Simulation summary

| crystal | space group | system | theory | remark | electron effective mass [m_e] | lab value |
|---|---|---|---|---|---|---|
| Li2CdSiTe4 | I-42m, tetragonal | - | HSE06 | doubtful | 0.18 | - |
| SnGaBO4 | Pnma, orthorhombic | - | r2SCAN | - | 0.79 | - |
| ordered In0.5Ga0.5Te0.5S0.5 | Cm, monoclinic | ordered, space group Cm, 50% unlike pairs | TASK | - | 0.26 | - |
| Sc2MoO6 | I-42m, tetragonal | - | WC | - | 2.46 | - |
| zircon-type lutetium orthovanadate | I41/amd, tetragonal | (001) in-plane biaxial strain of -1.5% | r2SCAN | - | 1.17 | - |
| KO | Cmce | -0.75% uniaxial strain along [100] | HSE06 | - | 1.08 | - |
| zinc blende silicon carbide | - | (111) in-plane biaxial strain of -1% | PBEsol | - | 0.29 | unstrained SiC (3C, F-43m): electron mass = 0.32 m_e (conductivity) |
| Cs2SeCl2Br4 | I4/mmm | - | HSE06 | - | 0.55 | - |
| MgB2SiN4 | I-42m, tetragonal | - | HSE06 | - | 0.41 | - |
| NaAgTlAlS4 | I-4, tetragonal | keeping the CuAgTlAlS4 lattice | r2SCAN | - | 0.33 | - |
| SnPtS4 | P-4m2 | - | MVS | - | 0.64 | - |
| LiNa2VSe4 | I-42m | - | rSCAN | - | 1.21 | - |
| Ag2ZnGa2S5 | Cm, monoclinic | - | PBEsol | - | 0.13 | - |
| C2Cl3N | P21/c, monoclinic | external pressure of 1.5 GPa | r²SCAN+D3(BJ)+SOC | - | 1.23 | - |
| ordered Ga0.8Al0.2As0.2P0.8 | Imm2, orthorhombic | applied [100]–[010] shear of +4.5% | r2SCAN | - | 0.34 | - |
| BeZnSi2As4 | I-42m, tetragonal | - | r2SCAN | - | 0.17 | - |